According to GGA-PBE, KAg2BN2 [I4/mmm, #139] (remark: doubtful) has a N(E) within ~0.2 eV of EF of 0.076 states/eV per atom.
According to LDA, Li2C3 [C2/m, #12] has a N(E) within ~0.2 eV of EF of 0.156 states/eV per atom.
At the optB88-vdW level, PtReTe4 [P2/m, #10] shows a N(E) within ~0.2 eV of EF of 0.681 states/eV per atom, a DOS spin polarization near EF of 11.51 % and a highest spin moment of any atom of 0.646 μ_B.
At the GFN1-xTB (tight binding) level, a 2D sheet of niobium(IV) selenide (NbSe2) (in-plane εxx = εyy = +1.2%) shows a N(E) within ~0.2 eV of EF of 1.594 states/eV per atom, an E_strained − E_unstrained of 1.335 meV atom⁻¹ and an avg. in-plane σ2D (tension > 0) of 0.639 N/m.
According to GGA-PBEsol, V2HfCN2 [P3m1, #156] has a N(E) within ~0.2 eV of EF of 0.581 states/eV per atom.
At the MS2 level, PbGeO3 [Pm-3m] (remark: doubtful) shows a N(E) within ~0.2 eV of EF of 0.025 states/eV per atom.
According to GGA-PBEsol, MoAg [Cmmm] (-3% uniaxial strain along [100]) has a N(E) within ~0.2 eV of EF of 0.665 states/eV per atom and a mean carrier speed at the Fermi energy of 5.627 10⁵ m/s.
At the LDA level, SrFe2ZrO6 [P4/mmm, #123] shows a N(E) within ~0.2 eV of EF of 0.560 states/eV per atom, a DOS spin polarization near EF of -57.47 % and a highest spin moment of any atom of 1.412 μ_B.
According to LDA, ZrWSi [P3m1, #156] has a N(E) within ~0.2 eV of EF of 0.561 states/eV per atom and a mean carrier speed at the Fermi energy of 3.910 10⁵ m/s.
According to revPBE, LiBiNb2O6 [P4/mmm, #123] has a N(E) within ~0.2 eV of EF of 0.408 states/eV per atom.
According to WC, Zr2Ti2CN3 [R-3m] (+1.5% biaxial strain in the (0001) plane) has a N(E) within ~0.2 eV of EF of 0.351 states/eV per atom.
At the PBE+D3(BJ) level, zinc silicon nitride (ZnSiN2) [P-6m2, #187] shows a N(E) within ~0.2 eV of EF of 0.272 states/eV per atom and a mean carrier speed at the Fermi energy of 5.022 10⁵ m/s.